* GdAu [Cmcm]: r²SCAN volume dependence of the magnetic moment, ∂ln m/∂ln V 0.04, K 83.8 GPa
* Na3Nd2TbS6 [C2/m]: r²SCAN electron effective mass along the b axis 0.50 m_e, electron effective mass me* along the a direction 0.50 m_e, electron effective mass perpendicular to the ab plane 0.69 m_e